C26H16Se2 (P2/c) by rVV10 (remark: without LO-TO splitting) → top optical phonon 3111 cm⁻¹
Zr3As4 (zirconium arsenide) (I-43d), uniaxially strained by -2.4% along [001] by r2SCAN → density 7.066 g/cm³, mean distance to the nearest neighbour 2.748 Å, shortest distance from As to its first shell of neighbours 2.738 Å, longest distance from As to its first shell of neighbours 3.107 Å, mean transverse strain 0.677 %
intermetallic Rh3Cu7 (Cm) by vdW-DF-C09 → density of states within about 0.2 eV of the Fermi level 0.803 states/eV per atom
MgInH5 (Immm) by r2SCAN → median energy of the optical transitions 6.086 eV
LaCrH6 (lanthanum chromium hydride) (R-3m) by BLYP (remark: doubtful: it relaxed to a cell whose proportions differ from the given one's by over 8%) → net moment 0.00 μB per atom
Rb2PdO2 (Immm) by LDA → hole mass (harmonic mean over directions) 1.601 m_e, shear modulus (Hill average) 31.73 GPa, Young's modulus (Hill average) 82.74 GPa, Poisson's ratio (Hill average) 0.304, longitudinal speed of sound in a polycrystal 4.278 km/s
3C-SiC (F-43m) by r2SCAN → energy of formation -0.36 eV per atom [observed: formation enthalpy -62.7 kJ/mol, or -0.325 eV/atom (3C, 298 K)]
Hf2ZrTiO8 (hafnium zirconium titanium oxide) (Pm), under uniaxial strain of +3% in the [001] direction, other dimensions fixed by PBEsol → mean electron mass 1.38 electron masses
RbKAgP (rubidium potassium silver phosphide) (P2_1/m) by SevenNet-l3i5 (machine-learned potential) → shear modulus (Hill average) 6.90 GPa, Young's modulus (Hill average) 18.13 GPa, Poisson's ratio (Hill average) 0.315, longitudinal speed of sound in a polycrystal 2.698 km/s, transverse speed of sound in a polycrystal 1.402 km/s, elastic Debye temperature 148.4 K
C2H6Se2 (P2_12_12_1) by r2SCAN+rVV10 → hole mass (harmonic mean over directions) 2.558 m_e
intermetallic MgYIr4 (F-43m) by PBEsol → density of states within about 0.2 eV of the Fermi level 0.918 states/eV per atom, shear modulus (Hill average) 70.68 GPa, Young's modulus (Hill average) 191.2 GPa, elastic constant C11 270.6 GPa, elastic constant C12 188.2 GPa, elastic constant C44 101.5 GPa
Cu2InAlO4 (copper indium aluminum oxide) (P2/m), -1% isotropic strain within the (100) plane by PBEsol → volume 11.6 Å³ per atom
CaCoGe (calcium cobalt germanide) (C2/m), at 6 GPa by PBEsol → transverse speed of sound in a polycrystal 2.707 km/s, elastic Debye temperature 346.4 K
zinc molybdate (ZnMoO4) (I4_1/a) by vdW-DF-cx → hole mass (harmonic mean over directions) 1.661 m_e, elastic constant C11 94.95 GPa, elastic constant C12 265.1 GPa, elastic constant C13 84.06 GPa, elastic constant C33 104.1 GPa
BiY2FeO6 (bismuth yttrium iron oxide) (R3) by r2SCAN+rVV10 (remark: not the ground state; doubtful) → mean electron mass 3.57 electron masses
Cd2HgS2Te (Cm) by PET-MAD-S 1.6 (machine-learned potential) → energy of formation -0.54 eV per atom